With PBEsol, we obtain for a (11-20)-oriented surface of rhombohedral Al₄Cu₃ (R3m) (thickness t = 6.8 Å) a workfunction of 4.3 eV.

With HSE06, we obtain for the (10-10) surface of MgSc2B6 (P6/mmm) (18.6 Å film) (remark: doubtful) a workfunction of 3.8 eV.

With HSE06, we obtain for the (110) surface of Au6CuIn2 (P42/mnm) (12.5 Å film) a workfunction of 4.6 eV.

With HSE06, we obtain for the (110) surface of Ta3Nb4Rh (P4/mmm) (6.9 Å film) a workfunction of 4.6 eV.

With HSE06, we obtain for the (11-20) surface of NiCuAl3 (R3m) (8.3 Å film) a workfunction of 4.3 eV.

With rVV10, we obtain for a two-dimensional crystal of monoclinic ZrHfSe₂Te₂ (Pm) (1 layer thick) a workfunction of 4.9 eV.

With MS-B86bl, we obtain for a (100)-oriented surface of tetragonal Cu₄Pt₅ (I4/mmm) (thickness t = 16.1 Å) a workfunction of 4.7 eV.

With HSE06, we obtain for a (10-11)-oriented surface of trigonal Ga₆Hf₁₀C (P-31m) (thickness t = 8.7 Å) a workfunction of 3.6 eV.

Calculations on the (110) surface of IrAu8 (I4/mmm) (18.2 Å film) with r2SCAN+SOC yield a workfunction of 5.2 eV.

Calculations on a (100)-oriented surface of orthorhombic Bi₂LaSb₂ (Cmcm) (thickness t = 9.0 Å) with mBEEF yield a workfunction of 4.0 eV.

Calculations on the (100) surface of FePd3Cu (Cmcm) (3.9 Å film) with LDA yield a workfunction of 5.2 eV.

With PBEsol, we obtain for the (110) surface of Nb3W4Mo (P4mm) (4.5 Å film) a workfunction of 4.6 eV.

Calculations on a (100)-oriented surface of tetragonal CoMgGe (P4/nmm) (thickness t = 17.3 Å) with r²SCAN yield a workfunction of 4.3 eV.

With r²SCAN, we obtain for a (110)-oriented surface of tetragonal NbTa₂Hf₂C₅ (I4/mmm) (thickness t = 9.0 Å) a workfunction of 3.4 eV.

Calculations on the (100) surface of WTiSiGe3 (C2) (4.2 Å film) with PBEsol yield a workfunction of 4.6 eV.

Calculations on a (110)-oriented surface of tetragonal Ni₂Ta₃ (I4/mmm) (thickness t = 8.9 Å) with HSE06 yield a workfunction of 4.7 eV.